Calculated properties

compound & symmetry & method & K$_0$ [GPa] \\
\hline
SnCdMg$_{14}$ & P$\bar{6}$m2 & r²SCAN & 42 \\
SnNiCl$_6$ & P$\bar{3}$1c & r²SCAN+rVV10 & 21 \\
ScCaAs & I4/mmm & r²SCAN & 60 \\
VIn$_2$O$_5$ & Pna2$_1$ & r²SCAN+U & 185 \\
MnIn$_8$P$_7$F$_{48}$ & P1 & r²SCAN & 14 \\
Sr$_4$As$_2$O & I4/mmm & r²SCAN & 51 \\
Au$_4$CuMg$_3$ & P4/mmm & r²SCAN & 104 \\
Sn$_3$In$_2$S$_7$ & P2$_1$/m & r²SCAN & 39 \\
Ruddlesden-Popper MoSr$_2$O$_4$ & - & GGA-PBEsol & 152 \\
IrTi$_{11}$B$_{24}$ & R$\bar{3}$m & r²SCAN & 262 \\
Nb$_{15}$CdN$_{16}$ & Fmm2 & r²SCAN & 318 \\
CoBa$_2$O$_4$ & P2$_1$/c & r²SCAN+U & 65 \\